hexagonal AgScO2 (P63/mmc) was studied in r2SCAN, where its high-frequency dielectric constant equals 5.38, its ionic contribution to the dielectric constant equals 6.83, its RI equals 2.32, its Δn equals 0.092, its reflectance R (hν < E_g) equals 0.158 and its α_el equals 7.81 Å³ per formula unit.
Within HSE06, BaYMgNbO6 (P1) is found to have a high-frequency dielectric constant of 4.10, a RI of 2.03, a Δn of 0.048, a reflectance R (hν < E_g) of 0.115 and an α_el of 15.5 Å³ per formula unit.
MgSbAsO6 (P-31c) was studied in r2SCAN, where its high-frequency dielectric constant equals 3.51, its ionic contribution to the dielectric constant equals 6.49, its RI equals 1.87, its Δn equals 0.203, its reflectance R (hν < E_g) equals 0.093 and its α_el equals 10.6 Å³ per formula unit.
BaLa2MnSe5 (I4/mcm) was studied in HSE06, where its high-frequency dielectric constant equals 6.98, its RI equals 2.64, its Δn equals 0.022, its reflectance R (hν < E_g) equals 0.203 and its α_el equals 39.1 Å³ per formula unit.
Within r2SCAN and r2SCAN+rVV10, monoclinic SnI2O6F2 (P21) is found to have a high-frequency dielectric constant of 3.51, an ionic contribution to the dielectric constant of 6.70, a RI of 1.87, a Δn of 0.272, a reflectance R (hν < E_g) of 0.092 and an α_el of 17.3 Å³ per formula unit.
Within r2SCAN+U and HSE06, FeCr2SeS3 (Cm) is found to have a high-frequency dielectric constant of 8.90, an ionic contribution to the dielectric constant of 4.67, a RI of 2.98, a Δn of 0.287, a reflectance R (hν < E_g) of 0.248 and an α_el of 22.1 Å³ per formula unit.
Within r2SCAN, LiBeBO3 (P-1) is found to have a high-frequency dielectric constant of 2.62, an ionic contribution to the dielectric constant of 3.22, a RI of 1.62, a Δn of 0.079, a reflectance R (hν < E_g) of 0.056 and an α_el of 4.23 Å³ per formula unit.
Within r2SCAN+U and HSE06, monoclinic Bi5V2O12 (C2) (remark: has imaginary modes) is found to have a high-frequency dielectric constant of 6.45, a RI of 2.54, a Δn of 0.220, a reflectance R (hν < E_g) of 0.189, an α_el of 41.5 Å³ per formula unit and a highest infrared-active longitudinal optical mode frequency of 744 cm-1.
Within r2SCAN, orthorhombic BaMgH4 (Cmcm) (remark: has imaginary modes) is found to have a high-frequency dielectric constant of 4.14, a RI of 2.03, a Δn of 0.054, a reflectance R (hν < E_g) of 0.116, an α_el of 9.88 Å³ per formula unit and a highest infrared-active longitudinal optical mode frequency of 1488 cm-1.
Within HSE06, tetragonal Gd2Be2GeO7 (P-421m) is found to have a high-frequency dielectric constant of 3.49, a RI of 1.87, a Δn of 0.042, a reflectance R (hν < E_g) of 0.092 and an α_el of 14.6 Å³ per formula unit.
Sr3UO6 (P21/c) was studied in r2SCAN, where its high-frequency dielectric constant equals 3.74, its ionic contribution to the dielectric constant equals 11.3, its RI equals 1.93, its Δn equals 0.032, its reflectance R (hν < E_g) equals 0.101 and its α_el equals 18.4 Å³ per formula unit.
Y3AlO6 (Cmc21) was studied in HSE06, where its high-frequency dielectric constant equals 3.52, its RI equals 1.88, its Δn equals 0.020, its reflectance R (hν < E_g) equals 0.093 and its α_el equals 14.2 Å³ per formula unit.